Computed values

tetragonal BiNi2Y5 [I4/mcm], element: F; DFT-r2SCAN; calculated band gap once filled with F 0.00 eV